Calculated properties

[PBEsol on HSE06 geometries] β-gallium oxide (space group C2/m, no. 12), substitutional magnesium on the gallium site complexed with substitutional beryllium on the gallium site, charge -1, spin 1/2, on the Ga site with 4 O at a mean 1.84 Å and the Ga site with 6 O at a mean 2.00 Å, about C1 symmetry: integrated spin density summed over all Be sites = -0.01 electrons, integrated spin density summed over all Ga sites = -0.01 electrons, integrated spin density summed over all Mg sites = 0.00 electrons, integrated spin density summed over all O sites = 1.02 electrons
[r2SCAN on HSE06 geometries] wurtzite gallium nitride, substitutional iron on the gallium site complexed with substitutional beryllium on the gallium site, charge 0, spin 3, about C1 symmetry (remark: a state with opposed spins is lower; not HSE06's ground state): integrated spin density summed over all Be sites = 0.02 electrons, integrated spin density summed over all Fe sites = 4.00 electrons, integrated spin density summed over all Ga sites = 0.10 electrons, integrated spin density summed over all N sites = 1.88 electrons